DFT results

Task: estimate the PBE result for MgEu (Pm-3m).
Answer: mean Fermi velocity ⟨vF⟩ 2.314 10⁵ m/s and largest local magnetic moment (spin contribution) 6.607 Bohr magnetons

Q: What does PBE give for trigonal AlInNSb (P3m1, No. 156) (remark: doubtful)?
A: The mean Fermi velocity ⟨vF⟩ is 4.044 10⁵ m/s.

Task: estimate the r2SCAN+D3(BJ) result for B2 AgLi (remark: doubtful).
Answer: mean Fermi velocity ⟨vF⟩ 9.348 10⁵ m/s

Task: estimate the r2SCAN result for cubic Ag (Fm-3m, No. 225).
Answer: mean Fermi velocity ⟨vF⟩ 14.86 10⁵ m/s

Task: estimate the PBE result for orthorhombic PbMg (Pmma, No. 51).
Answer: mean Fermi velocity ⟨vF⟩ 11.35 10⁵ m/s

Task: estimate the PBE result for L12-ordered PtFe3 (remark: doubtful).
Answer: mean Fermi velocity ⟨vF⟩ 3.070 10⁵ m/s

Task: estimate the PBE result for trigonal Ni2Pd (P-3m1, No. 164).
Answer: mean Fermi velocity ⟨vF⟩ 2.491 10⁵ m/s, spin polarization near EF -77.17 % and largest local magnetic moment (spin contribution) 0.744 Bohr magnetons

Task: estimate the PBE result for tetragonal Al2Ga (I4/mmm, No. 139) (remark: doubtful).
Answer: mean Fermi velocity ⟨vF⟩ 11.82 10⁵ m/s